{"compound": "indium gallium aluminum nitride (In2GaAl3N6)", "space_group": "Cm", "system": "(001) plane strained biaxially by -1.2%", "method": "PBE+D4", "calculated minimum vertical band gap [eV]": 1.604}
{"compound": "lithium niobate (LiNbO3)", "space_group": "Pna21", "experimental value": "LiNbO3 (R3c): smallest direct gap = 3.8 eV (single crystal, optical absorption)", "method": "DFT (r2SCAN)", "calculated minimum vertical band gap [eV]": 3.526}